Computed values

Q: What does r²SCAN give for Fe2CoNi(110) surface (Pmmm) (8.1 Å film) (remark: doubtful: it includes the strain energy of another functional's geometry)?
A: The surface energy is 2.31 J/m².

Task: estimate the BLYP result for MoO2(001) surface (Fd-3m) (6.1 Å film).
Answer: surface energy 0.26 J/m²

Q: What does PBEsol give for Li3Ga2(0001) surface (R-3m) (13.8 Å film)?
A: The surface energy is 1.89 J/m².

Task: estimate the RPBE result for ferroelectric LiTaO3(11-20) surface (5.1 Å film) (remark: doubtful: it includes the strain energy of another functional's geometry).
Answer: surface energy 0.79 J/m²